The magnesium–hydrogen complex (Mg_Hf–H_i) in o-HfO2 in Pca2_1, No. 29 (charge 0, spin 1/2, about C1 symmetry, nucleus: O with 3 Hf at 2.02 to 2.21 Å, 2.6 Å from the atom with the most spin) was studied in hybrid DFT (HSE06) (remark: this charge is never the stable one; the electron may be partly the host's own), where its ¹⁷O principal hyperfine coupling constant (smallest in magnitude) equals -1.27 MHz, its intermediate-magnitude principal value of the ¹⁷O hyperfine tensor equals -1.48 MHz, its ¹⁷O HFC principal value Aii (greatest in magnitude) equals -35.8 MHz and its core-polarisation term of the isotropic ¹⁷O HFCC equals 9.56 MHz.